Compound; Space group; System; Theory; Remark; Result
the gas-phase dissociative electron attachment e⁻ + OsO2Cl → OsOCl + O⁻; -; -; CCSD(T)//ωB97X-D3(BJ); "not checked against measurements; some of this molecule's thresholds have a large triples correction; includes a large, rough spin-orbit shift"; thermochemical threshold energy at 0 K 4.55 eV
HfCl4 on the α-cristobalite SiO2(101) facet with 4.9 Si–H bonds per nm²; -; coverage 0.61 per nm², intact; HSE06-D3//r2SCAN+rVV10; not checked against measurements; adsorption energy (negative if bound) -0.55 eV
one N dopant at a first-layer Al lattice site of the Al(111) slab; -; N relaxes off the site; RPBE on rescaled rev-vdW-DF2 geometries; "the same calculation in rev-vdW-DF2 missed its lab check on pure metals; in this small cell a structure with slid planes lies lower"; "substitution energy (N taken from gaseous NH3 minus 3/2 H2, Al returned to solid Al) 1.42 eV; segregation energy (from the like site 4.7 Å deep, negative if this site is favored) -0.01 eV"
bare Cu(111); -; inhibitor layer of butylamine (bound by BuNH2 → C4H10N* + ½ H2), 1.48 nm² cell; optB88-vdW//r2SCAN+rVV10; "r2SCAN+rVV10 missed its lab check on layers' densities and losses; the full layer is unfavourable at 200 °C and 100 Pa"; saturation coverage (until sites run out or further molecules gain over 0.5 eV less than the first) 6.1 molecules per nm²
otherwise adsorbate-free Al0.5Ga0.5N(10-10) surface; -; reaction H* + H* → H2(g) (recombinative desorption) at two bonded surface atoms (Ga-H and N-H), 1.27 nm² cell; transition-state theory on rev-vdW-DF2//r2SCAN+rVV10; "r2SCAN+rVV10 missed its lab check on barriers; one random arrangement of the alloy"; "log10 of the rate constant of crossing the barrier in s⁻¹ (700 °C) 1.7; log10 of the rate constant of crossing the barrier in s⁻¹ (900 °C) 3.7; log10 of the rate constant of crossing the barrier in s⁻¹ (1100 °C) 5.1"
dimerized Si(100)-(2×1) with one terminal Si-Cl bond per dimer atom; -; "etch step (*Si)2SiCl2 + H2O(g) → (*Si)SiCl2(OH) + *SiH (H2O breaking the Si-Si back bond; once the site has reacted with 1 Cl2), 1.18 nm² cell"; rev-vdW-DF2//r2SCAN+rVV10; "not checked against measurements; includes the strain of a crowded layer"; "adsorption energy before reaction (negative if bound) -0.14 eV; reaction energy (from the separated reactants to the product) -1.38 eV"
wurtzite aluminum nitride; -; Ir atom occupying an Al lattice site (Ir_Al), charge +2; r²SCAN; -; "distance from Ir to N (the 3 nearest N) 1.93 Å; stretching force constant between Ir and N (the 3 nearest N) 15.5 eV/Å²; distance from Ir to N (the 4th nearest N) 2.04 Å; stretching force constant between Ir and N (the 4th nearest N) 9.1 eV/Å²"
Rh; Fm-3m; solute Ni on the (111) surface, unreconstructed, with the B step (close-packed, with a triangular microfacet), on the vicinal (332) surface with terraces 12.3 Å wide, one Ni per 8.0 Å of step, with Ni as an adatom on the terrace, in an fcc hollow; GGA-PBEsol; "not checked against measurements; on a coarse k-mesh"; energy above its best site as an adatom on the terrace 0.03 eV
wurtzite ZnO with Sc on 4.17% of the cation sites and compensating vacancies on 2.08% of the cation sites; -; stress-free, one quasi-random Zn45Sc2O48 cell, uniform polarization reversal through the layered hexagonal structure; GGA-PBEsol; "the same calculation in r2SCAN+rVV10 missed its lab check; real films switch at far lower fields"; "intrinsic coercive field from the path's steepest slope (forward) 14.0 MV/cm; intrinsic coercive field from the path's steepest slope (backward) 15.2 MV/cm"
RuH(CO)3 + CO⁺ product channel in the gas-phase dissociation of RuH(CO)4⁺; -; -; ωB97M-V//ωB97X-D3(BJ); not checked against measurements; dissociation energy at 0 K 8.71 eV
AlMe2(OiPr) adsorbed on Ru(0001), with a quarter layer of O in hcp hollows (2×2); -; coverage 0.99 per nm², intact; r2SCAN+rVV10; "not checked against measurements; counts from the monomer, though the vapour can be largely dimers"; adsorption energy (negative if bound) -2.53 eV
Ir(111), with a quarter layer of O in fcc hollows (2×2); -; "C atom (in C3H9Si; bonded to 3 H and Si; one of 3 alike) of reacted SiHMe3 (split into C3H9Si (on O) and H (on O)), coverage 0.98 per nm²"; PBEsol ΔSCF on r2SCAN+rVV10 geometries; "its lab check passed, but had no case like this; other products may be lower"; core-level C 1s binding energy (from the Fermi level, calibrated to one measured line) 283.52 eV